First-principles data

At the MACE-MPA-0 (machine-learned potential) level, Pb2Si2GeC3 (space group #42) (remark: doubtful: the cell and its end members may not have kept one structure) shows an enthalpy of mixing ΔH_mix from the P-4m2 end members PbSiGe2 and PbSiC2 of 75.86 meV atom⁻¹.